Task: estimate the DFT (r2SCAN) result for a neutral N vacancy in AlZr3N2 (P63/mmc) (N-rich).
Answer: unrelaxed formation energy 4.21 eV and change of net moment 0.0 μB

Task: estimate the DFT (r2SCAN) result for a neutral O vacancy in Sc2Mo3O12 (Pbcn) (site 8d at 0.09 0.08 0.17, O-rich).
Answer: unrelaxed formation energy 5.61 eV and change of net moment 0.0 μB

Task: estimate the DFT (r2SCAN) result for neutral V(O) in hexagonal LaTa7O19 (P-6c2, no. 188) (site 4h at 1/3 2/3 0.17, O-rich).
Answer: unrelaxed formation energy 5.68 eV and change of net moment 0.0 μB

Q: What does DFT (r2SCAN) give for neutral V(Y) in tetragonal YCu2Ge2 (I4/mmm, no. 139) (Y-rich)?
A: The unrelaxed formation energy is 4.12 eV and the change of net moment is 0.0 μB.